With HSE06 hybrid DFT, we obtain for LaYCu2O4 in No. 164 an electronic dielectric constant of 4.06, a refractive index of 2.02, a Δn of 0.129, an electronic zero-frequency reflectivity R(0) of 0.113 and a high-frequency polarizability α∞ of 16.1 Å³ per formula unit.